wurtzite-type Al0.75Sc0.25N with yttrium substituted on 16.7% of the cation sites, (0001) film at +2% biaxial strain, one quasi-random Al28Sc12Y8N48 cell, single domain
functional: LDA
remark: the same calculation in r2SCAN+rVV10 missed its lab check
clamped-film piezoelectric coefficient d33,f along the film normal: 24.02 pm/V

5-layer stack of GaSe in AbbA BccB AbbA BccB AbbA stacking, sites lettered from the bottom, anions in capitals
functional: r²SCAN+rVV10
remark: not checked against measurements
calculated E_g: 1.63 eV

gas-phase DEA pathway from SiH(NCO) to the fragment anion NCO⁻ and its neutral counterpart SiH
functional: r²SCAN-D4//ωB97X-D3(BJ)
remark: not checked against measurements
thermodynamic threshold (T = 0 K): 1.25 eV

bixbyite diindium trioxide [Ia-3], vanadium at the In position, C2-symmetric In site, charge +2, no free-carrier scattering, 1e20 defects/cm³
functional: r²SCAN + T-matrix and Boltzmann transport
remark: this method missed its lab check on dopants that give free carriers; the defect's scattering is probably a little low
⟨τ_ph-def⁻¹⟩ at 0.5 THz: 0.055 ns⁻¹
⟨τ_ph-def⁻¹⟩ at 1 THz: 0.82 ns⁻¹
⟨τ_ph-def⁻¹⟩ at 1.5 THz: 4.1 ns⁻¹
⟨τ_ph-def⁻¹⟩ at 2 THz: 14 ns⁻¹
⟨τ_ph-def⁻¹⟩ at 3 THz: 94 ns⁻¹
⟨τ_ph-def⁻¹⟩ at 4 THz: 100 ns⁻¹

amorphous InGaZnO4 of low density (4.75 g/cm³), O atom (neighbours Ga at 1.80 Å (which has 4 O), In at 2.16 Å (5 O), In at 2.25 Å (4 O); 3.26 Å from the defect) at an O vacancy (charge +1; the missing O was bonded to 1 In and 2 Zn; nearest metals In at 1.9 Å, Zn at 2.4 Å, Zn at 2.7 Å, Ga at 3.2 Å and Ga at 3.4 Å)
functional: r2SCAN
remark: a learned potential made the glass; this form is never the stable one in HSE06
local s spin magnetization inside the PAW sphere: 0.007 electrons
p component of the local spin magnetization in the PAW sphere: 0.053 electrons

Hf2PbC (hafnium lead carbide) [P6_3/mmc], r2SCAN structure
functional: LAK
average carrier speed at the Fermi level: 7.97 ×10⁵ m/s

adsorbed molybdenum cluster of 4 atoms on single-layer MoS2, unreacted with the surface
functional: r²SCAN+rVV10
remark: this method missed its lab check; rests on an intact structure that is metastable against reacting with the surface; the flat form isn't level
energy of the heaped or upright form less the flat-lying form: -0.64 eV

subsurface O interstitial in Ir(111), the most weakly bound atom of an adsorbed layer of 10.3 O atoms/nm² (6 per cell), with the others left on the surface, most stable site up to 2.15 Å deep
functional: BEEF-vdW on rescaled rev-vdW-DF2 geometries
remark: the same calculation in rev-vdW-DF2 missed its lab check on pure metals
ΔE vs. O(ads): 1.96 eV

clean Si(001)-2×1, reaction SbH3(g) → SbH2* + H* (dissociative adsorption; SbH2 goes to the Ge atom and H to the Si atom) at neighbouring atoms of two dimers in one row (bare Si and bare Ge), 2.36 nm² cell
functional: HSE06-D3(BJ)//r²SCAN+rVV10
remark: not checked against measurements
reaction energy from separated reactants to product: -2.30 eV

unsupported (111) nanosheet comprising 5 cationic layers of m-ZrO2 (P21/c), with 2 H2O taken up on each face per 49 Å² cell
functional: r²SCAN+rVV10
remark: not checked against measurements
average cation Bader charge in cation layer 1 from the surface (averaged over both surfaces): 2.67 e
average cation Bader charge in cation layer 2 from the surface (averaged over both surfaces): 2.67 e
average cation Bader charge in cation layer 3 from the surface (averaged over both surfaces): 2.67 e

solid C16H48O2Si8 (SMILES C[Si](C)(C)O[Si]1(C)[Si](C)(C)[Si](C)(C)[Si](C)(O[Si](C)(C)C)[Si](C)(C)[Si]1(C)C), molecular crystal, space group P21/c, 2 formula units per primitive cell
functional: PBE0-D4//rev-vdW-DF2
remark: the same calculation in rev-vdW-DF2 missed its lab check on differences between like compounds
electronic sublimation energy (no vibrational corrections): 118.0 kJ mol⁻¹
sublimation enthalpy at 298 K from the static energy with a −2RT correction: 113.1 kJ mol⁻¹
D4 dispersion contribution to the static sublimation energy: 144.3 kJ mol⁻¹

aqueous cleavage of the Si-O bond of SiH(OSiH3)2-OSiH3 (a cluster model of hydrogen silsesquioxane) by acid hydrolysis with H3O⁺, 3 further explicit waters, etchant at 1 mol/L, associative path
functional: ωB97M-V/SMD//B3LYP-D4
remark: this method missed its lab check; probably too high, as the hydronium must stay beside the bond
gas-phase ΔE_el part of the activation Gibbs energy at 25 °C: -9.6 kJ mol⁻¹
solvation part of ΔG_act (continuum model, T = 25 °C): 29.4 kJ mol⁻¹
ZPE part of the Gibbs barrier (25 °C): 6.5 kJ mol⁻¹
thermal enthalpy contribution to ΔG‡ at 25 °C: -5.1 kJ mol⁻¹
-TΔS term in the Gibbs free energy barrier at 25 °C: 68.7 kJ mol⁻¹

amorphous InGaZnO_x (In/Ga/Zn molar ratio 5/1/6), Ga atom (bonded to 4 O; 3.01 Å from the defect) at interstitial H (charge -1; as H on metal; nearest metals Zn at 1.7 Å, Zn at 1.8 Å, In at 2.6 Å, In at 2.9 Å and Ga at 3.0 Å)
functional: r2SCAN
remark: such values missed their lab check; a learned potential made the glass; usually not the lowest form at this charge; the sign means little, as η is near 1
⁷¹Ga quadrupolar coupling constant C_Q: -19.1 MHz
asymmetry parameter η of the electric field gradient tensor: 0.99

zinc-blende aluminum monophosphide [F-43m], Sb at the Al position (SbAl), neutral, 1e20 defects/cm³
functional: PBEsol (partly with r²SCAN force constants) + T-matrix and Boltzmann transport
remark: the same calculation in r2SCAN missed its lab check; from a small supercell, whose images affect the defect strongly; the force constants are rough
⟨τ_ph-def⁻¹⟩ at 1 THz (IFC perturbation only): 4.8 ns⁻¹
⟨τ_ph-def⁻¹⟩ at 1.5 THz (IFC perturbation only): 83 ns⁻¹
⟨τ_ph-def⁻¹⟩ at 2 THz (IFC perturbation only): 510 ns⁻¹
⟨τ_ph-def⁻¹⟩ at 3 THz (IFC perturbation only): 120 ns⁻¹
⟨τ_ph-def⁻¹⟩ at 4 THz (IFC perturbation only): 76 ns⁻¹
⟨τ_ph-def⁻¹⟩ at 6 THz (IFC perturbation only): 48 ns⁻¹

AsCl3 adsorbate on the clean (111) surface of copper, coverage 1.14 per nm², intact
functional: r²SCAN+rVV10
remark: at best metastable, as a reacted form is lower in r2SCAN+rVV10
shortest Cl-Cu bond length between adsorbate and surface: 2.49 Å
shortest As-Cu bond length between adsorbate and surface: 2.32 Å
largest adsorption-induced change in As-Cl bond length: 0.146 Å

otherwise clean Ge(001)-2×1, reaction GeH3* → GeH2* + H* (decomposition of an adsorbed fragment; the group's H moves to a surface Ge atom that is bonded to its site, and its Ge atom bonds to a surface Ge atom that is bonded to its site) at neighbouring atoms of two dimers in one row (Ge-GeH3 and Ge-H), 2.56 nm² cell
functional: r²SCAN+rVV10
transition-state interatomic distance of the H–Ge bond made in the reaction: 1.57 Å
d(Ge–Ge) at the TS (bond formed): 2.75 Å
transition-state interatomic distance of the Ge–H bond broken in the reaction: 2.48 Å
lower bound on the TS imaginary frequency: 91 cm^-1